DFT results

1. Y2Rh3Si in R-3m, neutral B interstitial, 24-atom cell: HISS density of states within about 0.4 eV of the Fermi energy 0.319 states/eV per atom
2. ordered In2S1.5Se1.5 in Pm, no. 6, two-dimensional structure, layer number N = 1: PBEsol+D3 (remark: doubtful) EA 4.5 eV
3. MoFe4 in I4/mmm, no. 139, (001) facet, 14.5 Å thick film: PBEsol+SOC (remark: doubtful: it includes the strain energy of another functional's geometry) surface energy σ 3.1 J m⁻²
4. Sn5S6 in C2/m, no. 12, (010) facet, 16.9 Å thick film: optB86b-vdW ionization potential (IP) 5.0 eV
5. AlB2-type YB2, fluorine at the boron position (F_B), site fraction 1/36: HSE06 substitutional energy -0.8 eV
6. VFe3 in Fmmm, no. 69: PBEsol (remark: doubtful) total magnetic moment per atom 1.3 μ_B/atom
7. ordered GaP0.5Sb0.5 in Pmc21, no. 26: HSE06 Debye temperature from elastic wave velocities 337.6 K
8. Co2PdNi2 in I4/mmm, no. 139, (001) facet, 8.8 Å thick film: PBEsol mean nearest-neighbour distance 2.407 Å, height difference between the highest and lowest nuclei in the film 6.992 Å, shortest interatomic contact 2.376 Å